With r²SCAN, we obtain for the (102) surface of Nb3Os2Ir3 (P42/n) a surface energy of 2.58 J/m2.